First-principles data

Compound, System, Functional, Remark, Lattice contribution to thermal conductivity at 300 K including boundary scattering with Lb = 20 nm [W/(m·K)], Lattice contribution to thermal conductivity at 300 K including boundary scattering with Lb = 100 nm [W/(m·K)], Lattice contribution to thermal conductivity at 300 K including boundary scattering with Lb = 1000 nm [W/(m·K)]
4H-SiC, "Ti substituting for Si, 4H, Si(k) site, neutral charge state, defect concentration 1×10²⁰ cm⁻³, directionally averaged", HSE06 (partly with r2SCAN force constants) + T-matrix and Boltzmann transport, "the same calculation in r2SCAN missed its lab check; from a small supercell, whose images affect the defect strongly", 27.1, 61.1, 120